Simulation summary

| Compound | Space group | Theory | Seebeck coefficient S of the undoped material at 600 K [μV/K] | Seebeck coefficient S of the undoped material at 900 K [μV/K] |
|---|---|---|---|---|
| chalcopyrite CuGaTe2 | I-42d | HSE06 + SOC | -314 | -164 |